Calculated properties

Q: What does GGA-PBEsol give for the (11-20) surface of CdHgS2 (R3m) (10.5 Å film)?
A: The VBM depth below vacuum is 5.79 eV.

Task: estimate the r²SCAN result for a sheet of Ge4P2BrCl (remark: doubtful).
Answer: VBM depth below vacuum 5.53 eV

Task: estimate the GGA-PBEsol result for the (10-10) surface of TaN (P-62m) (16.5 Å film).
Answer: surface formation energy 2.96 J m⁻²

Task: estimate the GGA-PBE result for a (001)-oriented surface of Mn2CoO3 (Immm) (film 17.8 angstroms in thickness).
Answer: DOS near EF (about ±0.2 eV) 0.620 states/eV per atom, spin polarisation in the vicinity of the Fermi level -7.57 % and maximum local spin moment 4.487 μ_B

Task: estimate the GGA-PBEsol result for K2NiF4-type Ba2RuO4 (I4/mmm).
Answer: mean atomic volume 14.7 A^3/atom

Task: estimate the RPBE result for CoCu (P-6m2).
Answer: total magnetic moment per atom 0.77 μB/atom

Q: What does MACE-MPA-0 (machine-learned potential) give for Sn3GeSi8 (Cm)?
A: The E_form is 0.11 eV/atom.

Q: What does PBE+SOC give for B2 RuAl (Pm-3m)?
A: The DOS near EF (about ±0.2 eV) is 0.797 states/eV per atom and the mean magnitude of the group velocity on the Fermi surface is 5.417 10⁵ m/s.

Task: estimate the vdW-DF-C09 result for a substitutional hafnium impurity at the tantalum site (Hf_{Ta}) in ZrTiTaN3 (P3m1) (substituted fraction x = 1/4).
Answer: DOS near EF (about ±0.4 eV) 0.364 states/eV per atom

Task: estimate the PBE0@PBE result for a (0001)-oriented surface of ilmenite-type MgGeO3 (film 9.2 angstroms in thickness).
Answer: VBM depth below vacuum 7.57 eV

Q: What does r²SCANh give for a substitutional strontium impurity at the barium site (Sr_{Ba}) in BaTiO3 (Amm2) (substituted fraction x = 1/8)?
A: The computed maximum gap around the Fermi energy is 3.310 eV and the computed occupied-unoccupied gap is 3.310 eV.
Experiment gives undoped BaTiO3 (P4mm) a band gap of 3.4 eV.

Task: estimate the DFT-LDA result for a substitutional silver impurity at the magnesium site (Ag_{Mg}) (site 1 of 7) in BaMg14Ga (Amm2) (substituted fraction x = 1/28).
Answer: lattice constant a 10.09 Å, lattice constant b 6.198 Å, c-axis length 11.80 Å, mean distance between the dopant and its 12 nearest neighbours 3.121 Å and relative change in mean atomic volume -0.754 %